Crystal & Symmetry & System & Method & Remark & V/N [A^3/atom] \\
\hline
Ag2PSbSr2 & P-6m2 & at 1.5 gigapascals & MACE-MPA-0 (machine-learned potential) & - & 25.4 \\
TaAg5 & P-62m & - & DFT-r2SCAN & doubtful & 17.2 \\
Ca2GaPt2Sn3 & Cm & at 0.5 gigapascals & DFT-HSE06 & - & 21.7 \\
Al2Pd5Y & I4/mmm & - & DFT-PBEsol & - & 15.4 \\